## amorphous InGaZnO4 of low density (4.75 g/cm³), O atom (of a hydroxyl; neighbours In at 2.12 Å (which has 5 O), In at 2.40 Å (5 O); H at 0.979 Å; 0.98 Å from the defect) at interstitial H (charge +1; as a hydroxyl; nearest metals In at 2.6 Å, In at 2.6 Å, In at 3.0 Å, Ga at 3.0 Å and Zn at 3.3 Å)
r2SCAN with a full core hole results
remark: such values missed their lab check; a learned potential made the glass
shift in the O K-edge absorption threshold with respect to the same atom without the defect: 1.63 eV
defect-induced shift of the same atom's O K-edge absorption centroid: 0.67 eV